Computed values

[LAK on r²SCAN geometries] low-density a-InGaZnO₄ model with ρ = 5.24 g·cm⁻³, O atom (bonded to 1 In, 1 Ga and 1 Zn; 3.64 Å from the defect) at an O vacancy (charge +2; the missing O was bonded to 2 In and 2 Zn; nearest metals Zn at 2.3 Å, In at 2.5 Å, Zn at 3.1 Å, Ga at 3.3 Å and In at 3.3 Å) (remark: such values missed their lab check; a learned potential made the glass): NQCC C_Q for ¹⁷O = 5.77 MHz